Computed values

## low-density a-InGaZnO4 (ρ = 4.75 g/cm³), In atom (neighbours O at 2.08, 2.15, 2.18, 2.27 and 2.34 Å; H at 1.88 Å; nearest metal Ga at 2.97 Å; 1.88 Å from the defect) at interstitial H (charge -1; as H on metal; nearest metals In at 1.9 Å, In at 2.1 Å, In at 2.8 Å, In at 2.8 Å and Zn at 2.9 Å)
HSE06 ΔSCF on r²SCAN geometries results
remark: not checked against measurements; a learned potential made the glass; the structure isn't a minimum in HSE06; usually not the lowest form at this charge; without the cell's charged background, about 0.2 eV higher per unit of positive charge
In 3d XPS binding energy shift vs. the mean over In atoms in the defect-free film: 0.02 eV

## (101) surface of α-cristobalite SiO2 with a single-silanol density of 4.9 nm⁻², etch step (*O)3Sn(OH) + HF(g) + H2O(g) → (*O)3SnF + H2O(g) + H2O(g) (HF replacing OH, with H2O as the proton's relay; Sn in place of the reacting Si atom), 1.63 nm² supercell
HSE06-D3(BJ)//r²SCAN+rVV10 with a ωB97M-V cluster correction results
remark: r2SCAN+rVV10 missed its lab check on barriers; a barrierless path may exist; a higher saddle may lie on the way; a lower adsorbed state, with the proton already passed, may exist; the saddle covers only a later part of the step
intrinsic activation barrier (referenced to the adsorbed reactants): 0.23 eV
overall activation energy (maximum energy rise from any state to any later state, desorption included): 1.42 eV